{"compound": "zinc blende aluminum phosphide", "system": "N replacing P (N_P), neutral, 1e20 defects/cm³", "method": "PBEsol (partly with r2SCAN force constants) + T-matrix and Boltzmann transport", "remark": "the same calculation in r2SCAN missed its lab check", "relative lowering of the 300 K lattice thermal conductivity [%]": 26, "excess thermal resistivity at room temperature [m K/kW]": 4.3}
{"compound": "amorphous In-Ga-Zn oxide (In:Ga:Zn = 3:1:1)", "system": "O atom (neighbours In at 2.09 Å (which has 5 O), In at 2.17 Å (5 O), In at 2.19 Å (5 O); 2.44 Å from the defect) at an O vacancy (charge +2; the missing O was bonded to 4 In; nearest metals In at 2.3 Å, In at 2.4 Å, In at 2.5 Å, In at 2.6 Å and In at 3.6 Å), 1 eV broadening, energy scale calibrated to ZnO's measured peak", "method": "r2SCAN with half a core hole", "remark": "such values missed their lab check; a learned potential made the glass", "E_onset (O K-edge, σ = 0.25 Mb) [eV]": 530.73, "intensity-weighted mean energy of the O K-edge absorption (528–548 eV) [eV]": 537.78, "position of the 1st of 3 absorption peaks at the O K edge [eV]": 533.3, "energy of the 2nd of 3 peaks in the O K-edge XANES [eV]": 536.6, "energy position of peak 3 of 3 in the O K-edge absorption spectrum [eV]": 544.7}
{"compound": "amorphous Si₃N₄, surface groups: 4.3 NH₂/nm² + 4.3 NH/nm²", "system": "reaction N-H* + MoO2Cl2 → N-MoO2Cl* + HCl at a full inhibitor layer of CF3COOH (bound by CF3COOH + NH2* → C2O2F3* + NH3; 3.4 per nm²), 1.16 nm² cell, gas at 10 Pa", "method": "transition-state theory on rev-vdW-DF2//r2SCAN+rVV10", "remark": "not checked against measurements; its edge-sharing tetrahedra may be unusually reactive; one patch of a glass that a learned potential made; the slab has a lower form; with estimated vibrations", "Arrhenius parameter Ea for the rate constant from the adsorbed state at 400 °C [eV]": 1.30, "base-10 logarithm of the unimolecular rate constant from the adsorbed state in s⁻¹ at 400 °C": 3.5, "log10 of the backward rate constant (s⁻¹) at 400 °C": 10.8, "log10 of the reaction probability at 400 °C": -10.3}
{"compound": "Ni(cyclo[C(CHCH3)CHCHCHCH])(EtCp) adsorbed on Si-terminated NiSi2(111)", "method": "RPBE//rev-vdW-DF2", "remark": "the same calculation in rev-vdW-DF2 missed its lab check", "formation energy w.r.t. Ni(s) + CH₄(g) + H₂(g) [eV]": 17.44}
{"compound": "reaction [Ir(NH₃)₂(H₂O)₄]³⁺ + NH₃ ⇌ [Ir(NH₃)₃(H₂O)₃]³⁺ + H₂O in aqueous solution", "method": "ωB97M-V/SMD//B3LYP-D4 with 12 explicit outer waters", "remark": "this method missed its lab check; the method's mean absolute error on like measurements is 1.8 log units", "decadic logarithm of the complexation constant at 25 °C": 11.8, "standard-state reaction Gibbs free energy (25 °C) [kJ mol⁻¹]": -67.4}
{"compound": "an extra Cu atom in amorphous GeS2", "system": "charge +1, mean over cells' lowest sites", "method": "r2SCAN", "remark": "this method missed its lab check; a learned potential made the glass; the guest binds to a flaw of the glass in some cells", "separation of the copper atom from its closest neighbor [Å]": 2.20}
{"compound": "Al atom inserted into amorphous Ni₅₀Zr₅₀", "system": "relaxed from the largest voids, mean over sites", "method": "RPBE on r2SCAN geometries", "remark": "not checked against measurements; a learned potential made the glass", "insertion energy relative to bulk Al [eV]": -0.56, "insertion energy at the transition state of the easiest hop, with respect to bulk Al [eV]": 0.37}
{"compound": "bare Mo(110) surface against a hydroxylated ZrO₂(1̄11) surface of the monoclinic phase, with 4.5 bridging OH per nm²", "system": "initial uptake of MoCl5 after the inhibitor pyridine (100 Pa; a full layer wherever it stays), precursor at 10 Pa", "method": "transition-state theory on rev-vdW-DF2//r2SCAN+rVV10 (no better than guessing on published processes)", "remark": "this method missed its lab check on sticking probabilities; first steps on ideal surfaces, not a film's selectivity; the limits are for a further step that takes 1 s or no time; this approach missed its lab check on selectivity; uptake on Mo(110) may be too high; uptake on ZrO2 may be too high", "lower limit of log10 of the uptake-rate ratio Mo(110)/ZrO₂ at 400 °C": -6.6, "lower limit of log10 of the uptake-rate ratio Mo(110)/ZrO₂ at 550 °C": -8.6, "log10(uptake rate on Mo(110) / uptake rate on ZrO₂) at 400 °C, upper limit": 0.0, "log10(uptake rate on Mo(110) / uptake rate on ZrO₂) at 550 °C, upper limit": 0.0}
{"compound": "gaseous VPhCl3", "method": "PBE0-D3(BJ)", "V-C bond length (central atom to ligand) [Å]": 1.962, "V-Cl bond length (central atom to ligand) [Å]": 2.140, "intrinsic atomic orbital partial charge on the central vanadium [e]": 1.19, "q_Bader(V), central atom [e]": 1.82}
{"compound": "gas-phase ion-pair formation e⁻ + Nb(NMe2)3 → Nb(NMe2)2⁺ + NMe2⁻ + e⁻", "method": "B2GP-PLYP-D3(BJ)//ωB97X-D3(BJ)", "remark": "not checked against measurements", "thermochemical onset at 0 K [eV]": 8.51}
{"compound": "zinc-blende GaAs", "space_group": "F-43m", "system": "interstitial N, charge 0, spin 1/2, about C2v symmetry, nucleus: Ga with 1 N at 1.92 Å and 3 As at 2.42 to 2.56 Å, 3.01 Å from the atom with the most spin, mean of 2 alike", "method": "PBEsol on HSE06 geometries", "atomic spin population (Voronoi partitioning) [electrons]": 0.016}
{"compound": "wurtzite-type ZnO with strontium substituted on 8.33% of the cation sites", "system": "stress-free, one quasi-random Zn44Sr4O48 cell", "method": "r2SCAN+rVV10", "mass density ρ [g/cc]": 5.639, "effective polar phonon frequency for E ⊥ c [cm⁻¹]": 387, "effective polar optical phonon frequency parallel to the c axis [cm⁻¹]": 362}